First-principles data

## Ni11YSi [C2/m], neutral interstitial N atom (N(i)), 26-atom cell
HSEsol results
DOS within ~0.4 eV of EF: 0.293 states/eV per atom
electron spin polarization in an energy window around EF: -16.63 %
total magnetic moment per cell: 14.36 μ_B
maximum atom-resolved spin moment: 1.002 μ_B

## V5Al4 [I4/mmm]
PBEsol results
volume per atom: 13.9 Å^3/atom